{"compound": "hafnium ruthenium silicide (HfRu₂Si₂)", "space_group": "I4/mmm", "system": "constrained to the HfNi₂Si₂ lattice", "method": "hybrid DFT (HSE06)", "N(E) within ~0.2 eV of E_F [states/eV per atom]": 0.497}
{"compound": "hafnium niobium aluminum carbide (Hf₂NbAlC₄)", "space_group": "Pmmm", "method": "hybrid DFT (HSE06)", "N(E) within ~0.2 eV of E_F [states/eV per atom]": 0.091}